Calculated properties

Task: estimate the DFT (r2SCAN) result for As_i^{0} in ordered GaP0.375As0.625 [P2] (32-site supercell).
Answer: net spin magnetisation per cell 1 μ_B and maximum site-projected spin moment 0.169 μ_B

Task: estimate the DFT (PBEsol) result for Cd_Cr in MgMnCr4Se8 [I-4m2] (1-in-8 replacement).
Answer: net spin magnetisation per cell 30 μ_B and maximum site-projected spin moment 4.043 μ_B

Q: What does LMBJ give for Fe substituting for Ca in cubic CaSiO3 perovskite [Pm-3m] (1 in 8)?
A: The net spin magnetisation per cell is 4 μ_B and the maximum site-projected spin moment is 3.766 μ_B.

Q: What does DFT-LDA give for Re_Si in silicon dioxide [P6_322] (1-in-12 replacement)?
A: The net spin magnetisation per cell is 1 μ_B and the maximum site-projected spin moment is 0.705 μ_B.

Task: estimate the r2SCAN+rVV10 result for Cr_Cu in stannite-type Cu2HgSnSe4 (1-in-8 replacement) (remark: doubtful: the moment doesn't fit the electron count, so bands are partly filled on this k-mesh).
Answer: net spin magnetisation per cell 4.63 μ_B and maximum site-projected spin moment 3.842 μ_B

Task: estimate the DFT (r2SCAN) result for Cr substituting for V in Rb2VAs2 [Ibam] (1 in 6).
Answer: net spin magnetisation per cell 7 μ_B and maximum site-projected spin moment 2.772 μ_B

Q: What does DFT (r2SCAN) give for a neutral Mn interstitial in SrMnTeO6 [P312] (27-atom cell)?
A: The net spin magnetisation per cell is 16 μ_B and the maximum site-projected spin moment is 4.075 μ_B.

Q: What does PBEsol+SOC give for Sb_Zn (site 2 of 5) in 15R-zinc(II) sulfide (5% Sb-doped)?
A: The net spin magnetisation per cell is 0.978 μ_B, the maximum site-projected spin moment is 0.222 μ_B and the largest orbital moment magnitude on any atom is 0.117 μ_B.